Computed values

DFT (PBE) run on CoPtNi [#44], (001) in-plane biaxial strain of -1% finished: distance from platinum to the furthest atom in its first coordination sphere = 2.626 angstrom, strain component in the direction normal to (001) = 0.867 %
DFT (PBEsol) run on PtNiAl2 [#4], (010) in-plane biaxial strain of +1.6% finished: distance from platinum to the furthest atom in its first coordination sphere = 2.989 angstrom, strain component in the direction normal to (010) = -1.242 %
DFT (PBEsol) run on Ir2PtNiSi4 [Pm], -1.2% biaxial strain in the (100) plane finished: distance from platinum to the furthest atom in its first coordination sphere = 2.890 angstrom, strain component in the direction normal to (100) = 0.892 %
DFT (PBEsol) run on PtNiGe2 [#11], (001) in-plane biaxial strain of -1.5% finished: distance from platinum to the furthest atom in its first coordination sphere = 2.988 angstrom, strain component in the direction normal to (001) = 1.821 %
DFT (PBE) run on RuPtGeSi [P21], -1.5% biaxial strain in the (010) plane finished: distance from platinum to the furthest atom in its first coordination sphere = 3.059 angstrom, strain component in the direction normal to (010) = 1.945 %
DFT (PBEsol) run on Pt3Ge2 [#63], -1.2% [010] uniaxial strain finished: distance from platinum to the furthest atom in its first coordination sphere = 2.927 angstrom, mean lateral strain ε_lat = 0.497 %
DFT (PBE) run on TiPt3Si4 [Pm], at 4.5 GPa finished: distance from platinum to the furthest atom in its first coordination sphere = 3.025 angstrom, relative volume variation = -2.719 %
DFT (PBE) run on Mn6PtNi5 [#10], (010) in-plane biaxial strain of -2.4% finished: distance from platinum to the furthest atom in its first coordination sphere = 3.022 angstrom, strain component in the direction normal to (010) = 4.294 %
DFT-LDA run on FePtNi2 [#47], (001) in-plane biaxial strain of +2.4% finished: distance from platinum to the furthest atom in its first coordination sphere = 2.644 angstrom, strain component in the direction normal to (001) = -2.085 %
DFT-LDA run on Pt3Pd4NiSi8 [#6], -3% [100] uniaxial strain finished: distance from platinum to the furthest atom in its first coordination sphere = 2.904 angstrom, mean lateral strain ε_lat = 1.083 %
DFT (PBE) run on TiSnPt2S8 [#12], (001) in-plane biaxial strain of +2.4% finished: distance from platinum to the furthest atom in its first coordination sphere = 2.435 angstrom, strain component in the direction normal to (001) = -1.177 %
r2SCAN meta-GGA run on Pt2Pd2GeSi3 [#6], -3.6% [100] uniaxial strain finished: distance from platinum to the furthest atom in its first coordination sphere = 3.028 angstrom, mean lateral strain ε_lat = 1.193 %
DFT (PBE) run on orthorhombic PtGe finished: distance from platinum to the furthest atom in its first coordination sphere = 3.028 angstrom
DFT (PBE) run on Fe3CoPt4 [C2/m], +0.5% uniaxial strain along [001] finished: distance from platinum to the furthest atom in its first coordination sphere = 2.724 angstrom, mean lateral strain ε_lat = -0.140 %
DFT (PBE) run on PtNiGeSi [#6], (001) in-plane biaxial strain of +3% finished: distance from platinum to the furthest atom in its first coordination sphere = 3.060 angstrom, strain component in the direction normal to (001) = -3.124 %
DFT (PBE) run on Pt2GeSi [#26], (001) in-plane biaxial strain of +1.5% finished: distance from platinum to the furthest atom in its first coordination sphere = 3.037 angstrom, strain component in the direction normal to (001) = -1.407 %
DFT (PBEsol) run on FePtPdNi [#47], (010) in-plane biaxial strain of -1.5% finished: distance from platinum to the furthest atom in its first coordination sphere = 2.688 angstrom, strain component in the direction normal to (010) = 1.698 %
DFT (PBE) run on MgPt3N3F3 [#6], (001) in-plane biaxial strain of -2% finished: distance from platinum to the furthest atom in its first coordination sphere = 2.098 angstrom, strain component in the direction normal to (001) = 0.953 %
DFT (PBEsol) run on PtPdNi2Si4 [#6], (100) in-plane biaxial strain of +1.2% finished: distance from platinum to the furthest atom in its first coordination sphere = 2.870 angstrom, strain component in the direction normal to (100) = -0.984 %
DFT (PBEsol) run on Mn2PtNi5 [Pmmm], +1% uniaxial strain along [100] finished: distance from platinum to the furthest atom in its first coordination sphere = 2.584 angstrom, mean lateral strain ε_lat = -0.344 %
r2SCAN meta-GGA run on Co2CuPtAl4 [#1], -0.8% [001] uniaxial strain finished: distance from platinum to the furthest atom in its first coordination sphere = 2.981 angstrom, mean lateral strain ε_lat = 0.245 %
DFT (PBEsol) run on LaZn2Pt3 [#65], +1.6% [010] uniaxial strain finished: distance from platinum to the furthest atom in its first coordination sphere = 3.415 angstrom, mean lateral strain ε_lat = -0.589 %
DFT (PBE) run on FePtNi6 [#25], (001) in-plane biaxial strain of -1.5% finished: distance from platinum to the furthest atom in its first coordination sphere = 2.582 angstrom, strain component in the direction normal to (001) = 1.473 %
DFT (PBE) run on Pt3NiGeSi3 [Pm], -0.8% biaxial strain in the (001) plane finished: distance from platinum to the furthest atom in its first coordination sphere = 3.009 angstrom, strain component in the direction normal to (001) = 0.898 %